With GGA-PBEsol, we obtain for fluorite-type CoSi2 a lattice constant a of 5.313 Å, a density of 5.099 g/cm³, a mean distance to the nearest neighbour of 2.300 Å and a shortest distance between two atoms of 2.300 Å. Experimentally, it has a = 5.363 Å (CaF2 type) and a density of 4.95 g/cm³ (cubic).

With GGA-PBEsol, we obtain for Nb substituting for Ti (site 1 of 3) in Ti3HfCN3 (R3m) (under +4.5% of biaxial strain in the (0001) plane, 1 in 12) a lattice constant a of 3.188 Å, a lattice constant c of 29.02 Å, a mean distance from the doped site to its 6 nearest neighbours of 2.218 Å and a change in volume per atom of 0.348 %.

Calculations on VTiGeSi3 (C222) with GGA-PBEsol yield a lattice constant a of 4.705 Å, a lattice constant b of 8.468 Å, a lattice constant c of 8.141 Å, a density of 5.236 g/cm³, a mean distance to the nearest neighbour of 2.508 Å and a mean distance from V to its 10 nearest neighbours of 2.639 Å.

With GGA-PBEsol, we obtain for Al3YN4 (R-3m) a lattice constant a of 3.028 Å, a lattice constant c of 29.53 Å, a density of 4.799 g/cm³, a mean distance to the nearest neighbour of 2.109 Å and a mean distance from Al to its 6 nearest neighbours of 2.088 Å.